Computed values

crystal & case & method & remark & energy with respect to the mean of the two adjacent charge states (positive means this state is never stable) [eV] \\
\hline
amorphous InGaZnO4 with a low mass density of 5.24 g cm⁻³ & O vacancy (charge +1; the missing O was bonded to 1 In, 1 Ga and 1 Zn; nearest metals Ga at 1.6 Å, Zn at 2.4 Å, In at 3.3 Å, Zn at 3.3 Å and Zn at 3.4 Å) & HSE & not checked against measurements; a learned potential made the glass & 0.93 \\